DFT results

1. MgPtCdGa (P-3m1, no. 164): r2SCAN net spin moment 0.00 μB/atom